{"compound": "CsLi2BS3", "space_group": "Pnma", "method": "r²SCAN", "energy of formation [eV/atom]": -1.2}
{"compound": "barium magnesium nickel fluoride BaMgNiF₆", "space_group": "P3̄1c", "method": "r²SCAN+U and HSE06", "electronic permittivity": 2.08, "ionic permittivity": 4.77, "refractive index": 1.44, "birefringence": 0.003, "reflectance below the gap": 0.033, "electronic polarisability [Å³ per formula unit]": 8.54}
{"compound": "Fe(SCN)₂ (iron(II) thiocyanate)", "space_group": "C2/m", "method": "r²SCAN+rVV10 and HSE06", "static permittivity": 6}
{"compound": "MgCrO₄ (magnesium chromate)", "space_group": "Cmcm", "system": "T = 300 K", "method": "r²SCAN", "median free path (heat carriers) [nm]": 23, "median speed (heat carriers) [km/s]": 3.3, "median lifetime (heat carriers) [ps]": 7.2}